compound	symmetry	functional	result
Ba3MgSi2O8	P-3m1	r2SCAN meta-GGA	bulk modulus 103 GPa
PbGeTe2	R3m	r2SCAN meta-GGA	density 7.10 g/cm³; cohesive energy 3.04 eV/atom
LuCu3S3	R-3	r2SCAN meta-GGA	net magnetic moment 0.00 μB/atom
S3O5F6	P1	r²SCAN+D4	volume 14.1 Å³/atom